Computed values

Q: What does TM give for Ir4Ni (space group I4/m)?
A: The calculated energy gap is 0.0 eV.

Task: estimate the DFT-LDA result for PdPt6Ti (space group P4/mmm) (-2% (001) biaxial strain).
Answer: calculated energy gap 0.0 eV

Q: What does HSE06 hybrid DFT give for Zr2RuCo3 (space group R-3m)?
A: The calculated energy gap is 0.0 eV.

Task: estimate the r2SCAN meta-GGA result for HfRh2Zn (space group Pmmm) (on the lattice of TaRh2Zn).
Answer: calculated energy gap 0.0 eV

Task: estimate the HSE06 hybrid DFT result for Ta4Nb2C5N (space group Cm).
Answer: calculated energy gap 0.0 eV

Q: What does DFT-LDA give for BaNiZn (space group P-6m2)?
A: The calculated energy gap is 0.0 eV.

Q: What does TASK give for Ge3Ti2Zn (space group Amm2) (-2% (100) biaxial strain)?
A: The calculated energy gap is 0.0 eV.

Task: estimate the HSE06 hybrid DFT result for Ag2AlNa2 (space group Immm).
Answer: calculated energy gap 0.0 eV

Q: What does PBEsol+SOC give for AuZn5 (space group P-62m)?
A: The calculated energy gap is 0.0 eV.

Task: estimate the DFT-LDA result for Ca4MgS3Te2 (space group Imm2).
Answer: calculated energy gap 1.6 eV

Task: estimate the HSE06 hybrid DFT result for Cd5S4Se (space group R3m) (at a pressure of 8 GPa).
Answer: calculated energy gap 1.9 eV

Q: What does SG4 give for D022 Ni3V (+3.38% shear deformation between [100] and [001])?
A: The calculated energy gap is 0.0 eV.